Simulation summary

M06-SX predicts that D019 WIr3 has a density of states N(E) averaged over approximately EF ± 0.4 eV of 0.397 states/eV per atom.
DFT (LDA) predicts that a (10-10)-oriented surface of Co3AuSn2 (space group P-3m1) (3.7 Å slab) has a work function φ of 4.45 eV.
PET-MAD-S 1.6 (machine-learned potential) predicts that Ta8BP3 (space group P422) has a transverse wave speed cT in a polycrystalline solid of 3.006 km s⁻¹ and a Debye temperature ΘD from the average sound velocity of 404.6 K.
r2SCAN+SOC predicts that Cu4InSn2Bi (space group Pmm2) (remark: doubtful: it includes the strain energy of another functional's geometry) has a ΔH_mix relative to Cu4Sn3Bi (Pmm2) and Cu4In3Bi (Pmm2) of -11.14 meV per atom.